Calculations on W2CuPt in P4/mmm with HSE06 hybrid DFT yield an energy of formation of 0.18 eV per atom.